First-principles data

a learned potential, on a structure that the potential relaxed and DFT didn't gives Al2Te3 (P1) a volume by a learned potential, on a structure that it relaxed and DFT didn't of 31.77 Å³ per atom, a formation energy by a learned potential, on a structure that it relaxed and DFT didn't of -0.498 eV per atom and an energy above rivals by a learned potential, on a structure that it relaxed and DFT didn't of 70 meV per atom. As measured, Al2Te3 (phase not stated) has a formation enthalpy of -78 kcal/mol (298 K, combustion microbomb calorimetry).
DFT (r2SCAN) predicts that Fe7Co8Sn (Pm-3m) has a density of 8.53 g/cm³, an energy above competing phases of 34 meV/atom, a cohesive energy of 4.77 eV/atom and a states at Fermi level of 0.30 per eV per atom.